Calculated properties

| formula | symmetry | system | functional | result |
|---|---|---|---|---|
| ordered Sc0.25Ga0.5Al0.25N | P-42m | substitutional Ge impurity at the Al site, 1 out of 4 | rSCAN | calculated widest gap near the Fermi level 2.824 eV; calculated gap between filled and empty levels 0.000 eV |
| MgScSe2I | I-4m2 | substitutional Mn impurity at the Sc site, 1 out of 5 | HSEsol | calculated widest gap near the Fermi level 2.157 eV; net spin moment of the cell 4 μB; largest spin moment on one atom 4.342 μB |